First-principles data

We ran r2SCAN+rVV10 with the RPA's correction on the neutral point defect V(O) in thortveitite-type In2Si2O7 and found that its RPA-corrected E_f(V_X) for the most electronegative element X is 5.47 eV.